Calculated properties

With r²SCAN, we obtain for tetragonal Cs2ZnF5 (P4/mmm) ((001) in-plane biaxial strain of -2%) a calculated band gap of 0.00 eV.
With r²SCAN, we obtain for cubic NbCoNiAl (F-43m) (+2% uniaxial strain parallel to [111]) a calculated band gap of 0.00 eV.
Calculations on tetragonal Ba5In (P4/mmm) (biaxially strained by +2.4% in the (100) plane, cell otherwise fixed) with TASK yield a calculated band gap of 0.00 eV.
Calculations on orthorhombic La3YC8 (Immm) with HSE06 yield a calculated band gap of 0.00 eV.
Calculations on cubic Zr3Pt (Pm-3n) (lattice parameters set to Ti3Pt values) with HSE03 yield a calculated band gap of 0.00 eV.
Calculations on SrBe2P2 (I4/mmm) with SOGGA11 yield a calculated band gap of 0.71 eV.
Calculations on tolovkite (IrSbS) (P213) with HSE06 yield a calculated band gap of 2.31 eV.
Calculations on monoclinic Bi3SbSe4Te2 (Cm) with HSE06+D3(BJ) yield a calculated band gap of 0.38 eV.